Calculated properties

r²SCAN gives an O atom (bonded to 3 Ga and 1 Zn; 3.72 Å from the defect) at interstitial H (charge +1; as a hydroxyl; nearest metals Ga at 2.4 Å, Zn at 2.4 Å, Zn at 2.5 Å, Zn at 2.9 Å and Zn at 3.0 Å) in amorphous Ga-Zn-O with Ga:Zn = 1:2 (remark: not checked against measurements; a learned potential made the glass; includes a lasting rearrangement of the glass; without the cell's charged background, about 0.2 eV higher per unit of positive charge; with the core hole its sign may differ) an initial-state O 1s binding-energy shift (relative to its element's mean in the defect-free film) of 1.03 eV and an initial-state O 1s binding-energy shift (relative to the same atom without the defect) of 0.24 eV.
r²SCAN gives an O atom (bonded to 1 In and 2 Ga; 3.09 Å from the defect) at an O vacancy (charge +2; the missing O was bonded to 3 Ga; nearest metals Ga at 1.6 Å, Ga at 2.3 Å, Ga at 3.0 Å, Ga at 3.2 Å and Ga at 3.3 Å) in amorphous indium gallium zinc oxide with an atomic ratio of In:Ga:Zn = 1:4:1 (remark: not checked against measurements; a learned potential made the glass; includes a lasting rearrangement of the glass; without the cell's charged background, about 0.2 eV higher per unit of positive charge; with the core hole its sign may differ) an initial-state O 1s binding-energy shift (relative to its element's mean in the defect-free film) of -0.50 eV and an initial-state O 1s binding-energy shift (relative to the same atom without the defect) of 0.12 eV.
r²SCAN predicts that an O atom (bonded to 2 In and 2 Ga; 3.44 Å from the defect) at an O vacancy with one H 2.0 Å away (charge -1; as H on metal; the missing O was bonded to 3 In; the metals nearest to the vacant site are In at 1.7 Å, In at 1.7 Å, In at 2.2 Å, Ga at 3.6 Å and Ga at 3.6 Å) in amorphous indium gallium zinc oxide with an atomic ratio of In:Ga:Zn = 3:1:2 (remark: not checked against measurements; a learned potential made the glass; metals trap two of the electrons, and in HSE06 such forms are almost never as stable as charge +1; without the cell's charged background, about 0.2 eV higher per unit of positive charge; with the core hole its sign may differ) has an initial-state O 1s binding-energy shift (relative to its element's mean in the defect-free film) of 0.77 eV and an initial-state O 1s binding-energy shift (relative to the same atom without the defect) of 0.16 eV.
r²SCAN gives an O atom (bonded to 2 In and 2 Zn; 3.21 Å from the defect) at an O vacancy (charge 0; the missing O was bonded to 2 In and 1 Zn; nearest metals Zn at 1.2 Å, In at 1.9 Å, In at 2.1 Å, Zn at 3.2 Å and Zn at 3.4 Å) in amorphous In-Zn-O with In:Zn = 1:3 (remark: not checked against measurements; a learned potential made the glass; with the core hole its sign may differ) an initial-state O 1s binding-energy shift (relative to its element's mean in the defect-free film) of 0.04 eV and an initial-state O 1s binding-energy shift (relative to the same atom without the defect) of 0.04 eV.
r²SCAN gives an O atom (bonded to 3 In; 3.15 Å from the defect) at an O vacancy (charge +2; the missing O was bonded to 4 In; nearest metals In at 2.2 Å, In at 2.5 Å, In at 2.5 Å, In at 2.6 Å and In at 3.1 Å) in amorphous indium gallium zinc oxide with an atomic ratio of In:Ga:Zn = 4:1:1 (remark: not checked against measurements; a learned potential made the glass; without the cell's charged background, about 0.2 eV higher per unit of positive charge; with the core hole its sign may differ) an initial-state O 1s binding-energy shift (relative to its element's mean in the defect-free film) of 0.72 eV and an initial-state O 1s binding-energy shift (relative to the same atom without the defect) of 0.30 eV.
r²SCAN gives an O atom (bonded to 2 In and 2 Ga; 3.26 Å from the defect) at interstitial H (charge +1; as a hydroxyl; nearest metals Ga at 2.4 Å, Zn at 2.5 Å, In at 2.9 Å, Zn at 3.0 Å and Ga at 3.3 Å) in amorphous InGaZnO4 (cooled at 3 K/ps) (remark: not checked against measurements; a learned potential made the glass; without the cell's charged background, about 0.2 eV higher per unit of positive charge; with the core hole its sign may differ) an initial-state O 1s binding-energy shift (relative to its element's mean in the defect-free film) of 0.84 eV and an initial-state O 1s binding-energy shift (relative to the same atom without the defect) of 0.12 eV.
r²SCAN predicts that an O atom (bonded to 1 In and 2 Ga; 3.77 Å from the defect) at an O vacancy holding two H (charge 0; as two H on metals; the missing O was bonded to 2 Ga and 1 Zn; nearest metals Zn at 1.7 Å, Ga at 1.9 Å, Ga at 2.1 Å, Ga at 3.1 Å and Zn at 3.3 Å) in amorphous indium gallium zinc oxide with an atomic ratio of In:Ga:Zn = 1:2:1 (remark: not checked against measurements; a learned potential made the glass; with the core hole its sign may differ) has an initial-state O 1s binding-energy shift (relative to its element's mean in the defect-free film) of -0.51 eV and an initial-state O 1s binding-energy shift (relative to the same atom without the defect) of -0.06 eV.
r²SCAN gives an O atom (bonded to 3 Ga; 2.45 Å from the defect) at an O vacancy (charge +2; the missing O was bonded to 3 Ga; nearest metals Ga at 1.8 Å, Ga at 2.1 Å, Ga at 2.4 Å, Ga at 2.8 Å and Ga at 3.3 Å) in a-Ga$_{2}$O$_{3}$ (remark: not checked against measurements; a learned potential made the glass; the structure isn't a minimum in HSE06; includes a lasting rearrangement of the glass; without the cell's charged background, about 0.2 eV higher per unit of positive charge; with the core hole its sign may differ) an initial-state O 1s binding-energy shift (relative to its element's mean in the defect-free film) of 0.02 eV and an initial-state O 1s binding-energy shift (relative to the same atom without the defect) of 0.01 eV.
r²SCAN gives an O atom (bonded to 3 In and 1 Zn; 2.98 Å from the defect) at an O vacancy (charge 0; the missing O was bonded to 3 In and 1 Zn; nearest metals Zn at 1.6 Å, In at 2.1 Å, In at 2.3 Å, In at 2.8 Å and In at 2.9 Å) in amorphous indium gallium zinc oxide with an atomic ratio of In:Ga:Zn = 5:1:6 (remark: not checked against measurements; a learned potential made the glass; with the core hole its sign may differ) an initial-state O 1s binding-energy shift (relative to its element's mean in the defect-free film) of 0.17 eV and an initial-state O 1s binding-energy shift (relative to the same atom without the defect) of 0.19 eV.
r²SCAN predicts that an O atom (bonded to 3 In and 1 Zn; 3.36 Å from the defect) at an O vacancy with one H 2.8 Å away (charge -1; as H on metal; the missing O was bonded to 3 In; the metals nearest to the vacant site are In at 1.5 Å, In at 1.9 Å, In at 2.3 Å, In at 2.8 Å and In at 3.4 Å) in amorphous In-Zn oxide (In:Zn = 5:1) (remark: not checked against measurements; a learned potential made the glass; metals trap two of the electrons, and in HSE06 such forms are almost never as stable as charge +1; without the cell's charged background, about 0.2 eV higher per unit of positive charge; with the core hole its sign may differ) has an initial-state O 1s binding-energy shift (relative to its element's mean in the defect-free film) of -0.51 eV and an initial-state O 1s binding-energy shift (relative to the same atom without the defect) of -0.01 eV.
r²SCAN gives an O atom (bonded to 2 In and 2 Zn; 3.95 Å from the defect) at an O vacancy holding one H (charge -1; as H on metal; the missing O was bonded to 2 In and 2 Zn; nearest metals Zn at 1.7 Å, Zn at 2.0 Å, In at 2.1 Å, In at 2.1 Å and In at 3.1 Å) in amorphous indium gallium zinc oxide with an atomic ratio of In:Ga:Zn = 1:1:2 (remark: not checked against measurements; a learned potential made the glass; it may ionize in a larger cell; metals trap two of the electrons, and in HSE06 such forms are almost never as stable as charge +1; without the cell's charged background, about 0.2 eV higher per unit of positive charge; with the core hole its sign may differ) an initial-state O 1s binding-energy shift (relative to its element's mean in the defect-free film) of -0.49 eV and an initial-state O 1s binding-energy shift (relative to the same atom without the defect) of -0.08 eV.
r²SCAN predicts that an O atom (bonded to 2 In and 2 Ga; 2.61 Å from the defect) at interstitial H (charge -1; as H on metal; nearest metals In at 1.8 Å, Ga at 2.5 Å, Zn at 2.7 Å, In at 3.0 Å and Ga at 3.1 Å) in amorphous indium gallium zinc oxide with an atomic ratio of In:Ga:Zn = 3:2:1 (remark: not checked against measurements; a learned potential made the glass; usually not the lowest form at this charge; without the cell's charged background, about 0.2 eV higher per unit of positive charge; with the core hole its sign may differ) has an initial-state O 1s binding-energy shift (relative to its element's mean in the defect-free film) of -0.05 eV and an initial-state O 1s binding-energy shift (relative to the same atom without the defect) of -0.49 eV.
r²SCAN gives an O atom (bonded to 1 In and 3 Zn; 3.89 Å from the defect) at an O vacancy (charge +2; the missing O was bonded to 2 In and 2 Zn; nearest metals Zn at 2.0 Å, In at 2.4 Å, Zn at 2.6 Å, In at 2.9 Å and Zn at 3.3 Å) in amorphous In-Zn-O with In:Zn = 1:5 (remark: not checked against measurements; a learned potential made the glass; without the cell's charged background, about 0.2 eV higher per unit of positive charge; with the core hole its sign may differ) an initial-state O 1s binding-energy shift (relative to its element's mean in the defect-free film) of 0.02 eV and an initial-state O 1s binding-energy shift (relative to the same atom without the defect) of 0.00 eV.
r²SCAN gives an O atom (bonded to 1 In and 2 Ga; 3.93 Å from the defect) at an O vacancy holding two H (charge 0; as two H on metals; the missing O was bonded to 1 In and 2 Ga; nearest metals Ga at 1.6 Å, Ga at 2.1 Å, In at 2.4 Å, Ga at 3.2 Å and Ga at 3.6 Å) in amorphous In-Ga-O with In:Ga = 1:5 (remark: not checked against measurements; a learned potential made the glass; with the core hole its sign may differ) an initial-state O 1s binding-energy shift (relative to its element's mean in the defect-free film) of 0.32 eV and an initial-state O 1s binding-energy shift (relative to the same atom without the defect) of 0.02 eV.
r²SCAN gives interstitial H (charge -1; with two electrons trapped on metals) in amorphous Ga-Zn-O with Ga:Zn = 1:5 (remark: not checked against measurements; a learned potential made the glass; without the cell's charged background, about 0.2 eV higher per unit of positive charge; with the core hole its sign may differ; some sites may ionize in a larger cell; most sites include a lasting rearrangement of the glass; most sites are probably less stable than at charge +1) an initial-state O 1s binding-energy shift (averaged over the O other than a hydroxyl's within 4 Å of the defect, relative to the same atoms without it, mean over 30 sites) of -0.04 eV, an initial-state O 1s binding-energy shift (averaged over the O other than a hydroxyl's within 4 Å of the defect, relative to the same atoms without it, lowest of 30 sites) of -0.22 eV and an initial-state O 1s binding-energy shift (averaged over the O other than a hydroxyl's within 4 Å of the defect, relative to the same atoms without it, highest of 30 sites) of 0.16 eV.
r²SCAN predicts that an O atom (bonded to 4 In; 3.62 Å from the defect) at an O vacancy holding one H (charge -1; as H on metal; the missing O was bonded to 4 In; nearest metals In at 1.7 Å, In at 2.3 Å, In at 2.4 Å, In at 2.7 Å and In at 3.2 Å) in amorphous In-Ga-O with In:Ga = 3:1 (remark: not checked against measurements; a learned potential made the glass; it may ionize in a larger cell; metals trap two of the electrons, and in HSE06 such forms are almost never as stable as charge +1; without the cell's charged background, about 0.2 eV higher per unit of positive charge; with the core hole its sign may differ) has an initial-state O 1s binding-energy shift (relative to its element's mean in the defect-free film) of -0.27 eV and an initial-state O 1s binding-energy shift (relative to the same atom without the defect) of 0.06 eV.